formula, space group, case, method, filled surface-state level above Ev [eV], direction-averaged surface stress (tensile positive) [N/m]
Mn₂ZnF₆(110) surface, P4₂/mnm, terminated by 3 F over Zn₂Mn₄F₆, r2SCAN+U, 0.53, 0.4